Simulation summary

compound & symmetry & system & functional & remark & result \\
\hline
otherwise H-covered 4H-SiC(000-1) with bilayer steps & - & reaction SiH4(g) → SiH3* + H* (dissociative adsorption; SiH3 goes to the C atom and H to the Si atom) at an atom of a step's edge and a top atom bonded to it (bare Si and bare C), 2.62 nm² cell & HSE06-D3(BJ)//r²SCAN+rVV10 & r2SCAN+rVV10 missed its lab check on barriers & activation barrier from the adsorbed state 0.12 eV; ΔE‡ measured from the infinitely separated reactants -0.36 eV; reverse activation energy 2.93 eV; overall reaction barrier, maximum energy rise from any state to a subsequent state 0.12 eV \\
yttrium-doped wurtzite Al$_{0.67}$Sc$_{0.33}$N (16.7% of cation sites) & - & (0001) film at -2% biaxial strain, one quasi-random Al24Sc16Y8N48 cell & PBEsol & the same calculation in r2SCAN+rVV10 missed its lab check & optical dielectric constant normal to the c-axis 5.88; extraordinary component of the high-frequency dielectric tensor, E ∥ c 6.10 \\
gas-phase reaction [GaPh3]2 → 2 GaPh3 & - & - & ωB97M(2)//PBE0-D3(BJ) & not checked against measurements; the dimer is a loose pair & ΔH$_{diss}$ at 298 K 66.1 kJ mol⁻¹ \\
amorphous InGaZnO4 & - & O atom (bonded to 2 Ga and 1 Zn; 3.70 Å from the defect) at an O vacancy holding one H (charge +1; as H on metal; the missing O was bonded to 2 Ga and 2 Zn; nearest metals Zn at 1.7 Å, Ga at 1.7 Å, Ga at 2.3 Å, Zn at 2.6 Å and Zn at 3.6 Å) & r2SCAN & such values missed their lab check; a learned potential made the glass & NQCC C_Q for ¹⁷O 4.67 MHz; EFG tensor asymmetry 0.47 \\
4-layer stack of BN in Ab Ca Ab Ba stacking & - & sites lettered from the bottom, anions in capitals & LDA & not checked against measurements; the LDA lacks long-range dispersion & interlayer E$_{bind}$ (per interface) 10.20 meV Å⁻² \\
thermal ALD, film: NiAl, starting surface: NiAl(110), mixed Al/Ni termination, pulse sequence: Ni(CH2CHCH2)2, AlCl3, H2 & - & doses: 10 Pa for 2 s then 100 Pa for 10 s then 100 Pa for 10 s, with 5 s purges & a mean-field microkinetic model on rev-vdW-DF2 (worse than guessing on published processes) & this model missed its lab check; growth from the precursor alone may be false; the model has no sink for the precursor's carbon, so any that stays limits growth; self-limited growth, off the film's composition, with solid C favoured; not yet steady & net growth per cycle of aluminum at a deposition temperature of 200 °C 0.14 atoms/nm²; net growth per cycle of nickel at a deposition temperature of 200 °C 0.77 atoms/nm² \\
dissociation of TaH$_{2}$Cl$_{2}$ into TaH$_{2}$Cl and Cl in the gas phase & - & - & r²SCAN-D4//ωB97X-D3(BJ) & not checked against measurements & ΔE$_{diss}$(0 K) 5.08 eV \\
Ge-Sn oxidation reaction of GeH$_{3}$-SnH$_{3}$ (a molecular model of GeSn) with aqueous peroxyacetic acid & - & 3 further explicit waters, etchant at 1 mol/L, one-step oxidation & ωB97M-V/SMD//B3LYP-D4 & this method missed its lab check & reactant complex (RC) electronic energy relative to infinitely separated reactants -27.9 kJ mol⁻¹; product complex (PC) electronic energy relative to infinitely separated reactants -394.7 kJ mol⁻¹ \\
gas-phase reaction VMe4 + H2O → VMe3(OH) + CH4 & - & - & transition-state theory on ωB97M(2)//PBE0-D3(BJ) & not checked against measurements; the barrier from the reactants' complex may be much higher & base-10 logarithm of the per-molecule reaction rate in s⁻¹ at 200 °C and p(co-reactant) = 100 Pa -0.8; base-10 logarithm of the per-molecule reaction rate in s⁻¹ at 300 °C and p(co-reactant) = 100 Pa -0.3; base-10 logarithm of the per-molecule reaction rate in s⁻¹ at 400 °C and p(co-reactant) = 100 Pa 0.1 \\
amorphous TiO$_{2}$ surface bearing 4.1 OH groups per nm² & - & reaction [C5H6N]* + Ru(tmm)(CO)3 → [C5H6N]Ru(tmm)(CO)2* + CO (Ru(tmm)(CO)3 = tricarbonyl(trimethylenemethane)ruthenium) at a full inhibitor layer of pyridine (bound by pyridine + H* → C5H6N*; 1.4 per nm²), 1.46 nm² cell, gas at 10 Pa & transition-state theory on rev-vdW-DF2//r²SCAN+rVV10 & not checked against measurements; from a constrained structure, not a true saddle; one patch of a glass that a learned potential made; the reference layer relaxed to a lower form; with estimated vibrations & log10(k/s⁻¹) from the adsorbed state at 250 °C -10.4 \\
the gas-phase ion-pair formation e⁻ + BF2(NH3) → BF(NH3)⁺ + F⁻ + e⁻ & - & - & CCSD(T)//ωB97X-D3(BJ) & not checked against measurements & E$_{th}$ (thermochemical, 0 K) 9.34 eV \\
adsorbate-free Ru(0001) & - & surface Ru atom (bonded to 9 Ru, and to Cl of the adsorbate; level with the adsorbate-free surface's top heavy atom) beside intact adsorbed HCl, coverage 0.99 per nm² & r²SCAN on r²SCAN+rVV10 geometries & at best metastable, as a reacted form is lower & Bader charge on Ru in the ground state 0.03 e; q$_{Bader}$(Ru) with the core hole (hole charge included) -0.24 e \\
breakdown of Mo(CO)2(NO) already adsorbed on molybdenum (110) into Mo(CO)(NO)* and CO* & - & - & r²SCAN+rVV10//rev-vdW-DF2 & this method puts whole depositions too far uphill & reaction energy for separately adsorbed reactants and products 0.06 eV \\
aqueous cleavage of the Si-N bond of Si(SiH3)(NH2)2-NHSiH3 (a cluster model of silicon-rich nitride) by OH⁻ & - & 3 further explicit waters, etchant at 1 mol/L, associative path & ωB97M-V/SMD//B3LYP-D4 & this method missed its lab check; ωB97M-V's Si-N barriers are far below those from measured etch rates & largest free energy barrier at 25 °C measured from the reactants or any preceding minimum 50.5 kJ mol⁻¹; lg(k/s⁻¹) per bond from Eyring theory at 25 °C and c(etchant) = 1 mol/L 3.9; log10 of the dilute-limit bimolecular TST rate constant per bond in M⁻¹ s⁻¹ at 25 °C 3.9 \\
CrO$_{2}$Cl⁻ formation by electron attachment to gas-phase CrO$_{2}$Cl$_{2}$ with loss of a neutral chlorine atom & - & - & ωB97M-V//ωB97X-D3(BJ) & not checked against measurements; unsure, as CCSD(T) disagrees; the double hybrid and the other functionals disagree & E$_{th}$ (thermochemical, 0 K) -0.89 eV \\
Au_ads on free-standing monolayer puckered SnSe & - & - & HSE06 & one charge is never the lowest in HSE06 (negative U); such values missed their lab check & (0/+) donor level above the valence band 1.12 eV; (0/+) donor level below the conduction band 0.48 eV; vacuum-referenced (+1/0) charge transition level -3.65 eV; (−/0) acceptor level above the valence band 0.83 eV; (−/0) acceptor level below the conduction band 0.77 eV; vacuum-referenced (0/-1) charge transition level -3.95 eV \\
monoclinic gallia & - & Mg substitutional on Ga complexed with an O monovacancy (Mg$_{\mathrm{Ga}}$–V$_{\mathrm{O}}$), charge 0, spin 1/2, on the O site with 3 Ga at a mean 1.91 Å and the Ga site with 6 O at a mean 2.00 Å, about C1 symmetry, nucleus: O with 3 Ga at 1.84 to 1.95 Å, 1.84 Å from the atom with the most spin & r²SCAN on HSE06 geometries & this charge is never the stable one & quadrupolar coupling constant χ of oxygen-17 6.59 MHz; integrated spin magnetization in the atom's Voronoi volume 0.063 electrons \\
zinc-blende SiGe & F-43m & interstitial C, an ordered alloy, charge +1, spin 1/2, about C2v symmetry, nucleus: Si with 1 C at 1.84 Å and 3 Ge at 2.38 to 2.52 Å, 1.84 Å from the atom with the most spin, mean of 2 alike & r²SCAN on HSE06 geometries & sensitive to the k-mesh; rough, as it's sensitive to the k-mesh; the isotropic part lacks core polarization & isotropic HFCC of ²⁹Si 29.8 MHz; anisotropic part b of the silicon-29 hyperfine interaction (where A∥ = a + 2b) -0.79 MHz \\
aqueous Si–N bond cleavage by HF$_{2}$⁻ at a Si(OH)-NH corner site of the Si$_{4}$(NH)$_{6}$ cage model of silicon nitride (other corners H-terminated) & - & 3 further explicit waters, etchant at 1 mol/L, an alternative to the lowest path found, associative path & PBE0-D3(BJ)/SMD//B3LYP-D4 & this method missed its lab check; ωB97M-V's Si-N barriers are far below those from measured etch rates & largest free energy barrier at 25 °C measured from the reactants or any preceding minimum 38.8 kJ mol⁻¹ \\
carbon & Fd-3m, No. 227 & in shear on (111) along [-1-12], other stresses relaxed & HSE06 on r²SCAN geometries & on a coarse k-mesh that may miss the band edges & E$_{g}$ at the highest stress reached with r2SCAN 0.84 eV \\
AlIr & Pm-3m, No. 221 & free-standing [111] nanowire (d = 0.96 nm), 28 atoms per repeat, as Al14Ir14 & PBEsol on rescaled r²SCAN geometries & functionals differ widely on its moments & maximum atomic magnetic moment 0.00 Bohr magnetons \\
Si(100)-(2×1), with one OH and one H on each dimer, and every OH on the same side of the row, after replacing 1.7 OH per nm² by F & - & removal of one surface atom as SiF(g), 1.18 nm² cell & r²SCAN+rVV10 & not checked against measurements; an upper bound & E$_{rem}$, lowest value among the sites found, any ligands sourced from the surface 6.22 eV \\
excess oxygen atom in a-Ta$_{50}$N$_{32}$O$_{18}$ & - & in one cell, at the most stable site, with nearby atoms Ta 2.04, Ta 2.14, Ta 2.15, Ta 2.28 Å away & r2SCAN & a learned potential made the glass & q$_{Bader}$(O) -1.28 e; approx. partial volume V_O -1.9 Å^3; maximum host-atom displacement d$_{max}$ (found for tantalum) 0.80 Å \\
Σ13 (31-40) twin boundary in WC-type WC & - & - & r2SCAN & not checked against measurements & ideal work of separation referenced to relaxed pristine surfaces 4.86 J/m^2; energy per unit area to cleave the defect-free crystal along the boundary planes 8.17 J/m^2 \\
non-crystalline In-Ga oxide of metal composition In:Ga = 1:5 & - & H on metal at an O vacancy holding one H (charge -1; with two electrons trapped on metals) & LAK on r²SCAN geometries & such values missed their lab check, which had only other elements; a learned potential made the glass; some sites include a lasting rearrangement of the glass; most sites are probably less stable than at charge +1 & absolute ²H quadrupole coupling constant C_Q, averaged over 6 sites 0.084 MHz; minimum magnitude of the ²H quadrupolar coupling constant C_Q over 6 sites 0.075 MHz; maximum magnitude of the ²H quadrupolar coupling constant C_Q over 6 sites 0.100 MHz; ²H C_Q magnitude std. dev. (1σ, 6 sites) 0.010 MHz \\
fluorite calcium difluoride & - & Ge substitutional on Ca (Ge$_{\mathrm{Ca}}$) & r2SCAN & - & shortest Ge–F separation, defect charge +2 1.80 Å; off-center displacement of Ge (charge state +2) 0.40 Å; shortest Ge–F separation, defect charge -1 2.19 Å; off-center displacement of Ge (charge state -1) 0.79 Å; shortest Ge–F separation, defect charge -2 2.32 Å; off-center displacement of Ge (charge state -2) 0.55 Å \\
gaseous AsO2⁺ & - & singlet, cation of: arsenic dioxide & r²SCAN-D4//ωB97X-D3(BJ) & - & singlet–triplet splitting ΔE$_{ST}$ (triplet minus singlet, no ZPE) 0.29 eV \\
adlayer of atomic Si on Ru/Si-terminated CsCl-type RuSi(110) & - & 0.97 nm² cell & rev-vdW-DF2 & not checked against measurements & mean formation energy per adsorbate at 1.0 per nm², against SiH$_{4}$(g) and H$_{2}$(g) -0.08 eV; mean formation energy per adsorbate at 10.3 per nm², against SiH$_{4}$(g) and H$_{2}$(g) -0.36 eV; mean formation energy per adsorbate at 12.3 per nm², against SiH$_{4}$(g) and H$_{2}$(g) -0.37 eV; mean formation energy per adsorbate at 14.4 per nm², against SiH$_{4}$(g) and H$_{2}$(g) -0.31 eV \\
perovskite-type CaHfO$_{3}$ & - & stress-free, space group Pnma & r²SCAN+rVV10 & not checked against measurements & shortest pseudocubic lattice constant 3.971 Å; middle pseudocubic lattice constant 3.980 Å; longest pseudocubic lattice constant 3.980 Å; V$_{f}$.u. 62.87 Å^3; max. displacement from ideal site 0.62 Å \\
the gas-phase dissociative electron attachment e⁻ + Si(CF3)Cl → Si(CF3) + Cl⁻ & - & - & B2GP-PLYP-D3(BJ)//ωB97X-D3(BJ) & not checked against measurements & E$_{th}$ (thermochemical, 0 K) 0.91 eV \\
the reaction MoO2(NH2)Cl2* → MoO2(HCl)(NH)Cl* on Mo/N-terminated β-Mo2N(001) & - & - & optB88-vdW//rev-vdW-DF2 & this method puts whole depositions too far uphill & reaction energy for separately adsorbed reactants and products 1.37 eV \\
gas-phase reaction CH3C(O)OH + Si(OH)3(Si(OH)3) → SiH(OH)3 + Si(OH)3(OC(O)(CH3)) & - & second reactant: a molecular model of an oxygen vacancy, which is an Si-Si bond; surface modeled: silica & ωB97X-D3(BJ) & - & r_H–Si (new bond in product 1) 1.48 Å; Mayer bond order (MBO) of the newly formed H–Si bond in the first product 0.96; Si–O internuclear separation for the new bond in the second-listed product 1.70 Å; Mayer bond order of the new Si-O bond in the second product 1.05; Hirshfeld charge at the Si center of the second product 0.58 e \\